* BaSr3Sb3 (space group P213), 121Sb Mössbauer spectrum: r²SCAN+rVV10 antimony isomer shift referenced to InSb 0.90 mm/s, antimony nuclear quadrupole coupling e²Qq -2.08 mm/s, Vzz at the Sb nucleus 4.75 ×10²¹ V/m², EFG asymmetry parameter η at the Sb site 0.51